Computed values

Compound & Symmetry & Case & Functional & Remark & Result \\
\hline
Ca2NiPd & Fm-3m & - & PET-OMat-S (machine-learned potential) & - & shear modulus (Hill average) 17.68 GPa; Young's modulus (Hill average) 47.72 GPa; elastic constant C11 65.94 GPa; elastic constant C12 46.45 GPa; elastic constant C44 26.32 GPa; Poisson's ratio (Hill average) 0.350 \\
Zn2Cu & P4/nmm & -1.2% biaxial strain in the (001) plane & DFT (LDA) & - & density of states within about 0.2 eV of the Fermi level 0.213 states/eV per atom \\
ordered Sn0.1Si0.3Ge0.6 & No. 8 & at 4 GPa & DFT-r2SCAN & without LO-TO splitting & top optical phonon 423 cm⁻¹ \\
Sc3GaInN5 & Imm2 & - & DFT-PBEsol & - & lowest optical phonon at the zone centre (negative if imaginary) 13.26 cm⁻¹ \\
TaRuCoMg & No. 216 & - & DFT-r2SCAN & - & computed band gap 0.00 eV \\
SrMoO4 & Cmcm & - & DFT-HSE06 & - & computed band gap 5.40 eV \\
TiMoGe2Si2 & No. 38 & - & DFT-r2SCAN & - & density of states within about 0.2 eV of the Fermi level 0.393 states/eV per atom \\
La2Rh3Ge & No. 166 & -1.5% biaxial strain in the (0001) plane & DFT-HSE06 & - & computed band gap 0.00 eV \\
AlB2P3 & No. 156 & at 10 GPa & DFT-PBEsol & - & density of states within about 0.4 eV of the Fermi level 0.179 states/eV per atom \\
SrAlInSnO6 & No. 146 & -2% biaxial strain in the (11-20) plane & RS-DDH & - & computed band gap 5.81 eV \\
Ta4NiCo & I422 & +1.5% uniaxial strain along [001] & DFT-PBEsol & - & density of states within about 0.2 eV of the Fermi level 0.947 states/eV per atom; energy relative to the unstrained cell 3.461 meV/atom; uniaxial stress, positive in tension 4.815 GPa \\
Sc2In2Y3N7 & No. 160 & - & DFT-r2SCAN & without LO-TO splitting & top optical phonon 611 cm⁻¹ \\